We ran MACE-MPA-0 (machine-learned potential) on a Ge substitutional on P (Ge_{P}) (next to 4 In) in In5GaP4As2 in P-4m2 (1 in 8) and found that its substitutional energy is 0.87 eV.

When the (1 1 0) surface of TaIr in P4/mmm (4.0 Å film) is calculated with DFT (LDA), the density of states N(E) averaged over approximately EF ± 0.2 eV is 1.029 states/eV per atom.